We ran SevenNet-0 (machine-learned potential) on KCdBi [P4/nmm] and found that its formation energy is -0.35 eV per atom.